First-principles data

Q: What does PBE give for t-HfO2 (100) (thickness t = 7.2 Å)?
A: The IP is 5.94 eV.

Task: estimate the PBEsol+D3(BJ) result for ZnHgSeTe (11-20) in P3m1, No. 156 (thickness t = 6.5 Å).
Answer: IP 5.55 eV

Q: What does PBE give for the (110) surface of chalcopyrite AgAlSe2 in I-42d (8.5 Å film)?
A: The IP is 5.75 eV.

Measurements on SnO (P4/nmm) find an ionisation energy of 4.65 eV (film, p-type, measured in air, photoelectron spectroscopy in air).
Task: estimate the LDA result for a nanosheet of α-SnO (2 layers thick).
Answer: IP 4.77 eV